DFT results

LiCaMgSiN3 in C2/m, No. 12 | PET-MAD-S 1.6 (machine-learned potential) | B0 106 GPa